We ran harmonic transition-state theory on rev-vdW-DF2 on the reaction MoHCp(CO)3* → MoCp(CO)3* + H* on Mo(110) precovered with 1.7 (Cp) per nm² (1.75 nm² cell) (remark: this method missed its lab check on clean surfaces' barriers; may be too fast, as any rise to the separated fragments isn't counted) and found that its common logarithm of the reaction probability per surface collision from the gas phase at 300 °C, layer blocking not included is 0.0.

When the surface reaction SiH(CH3)3_ads → Si(CH3)3_ads + H_ads on Ru(0001) with 5.9 × 10¹⁴ cm⁻² of preadsorbed Cl (1.02 nm² cell) is calculated with harmonic transition-state theory on optB88-vdW//rev-vdW-DF2 (remark: the same calculation in rev-vdW-DF2 missed its lab check on clean surfaces' barriers; any barrier to entering the layer is left out; may be too fast, as any rise to the separated fragments isn't counted), the common logarithm of the reaction probability per surface collision from the gas phase at 300 °C, layer blocking not included is -0.8.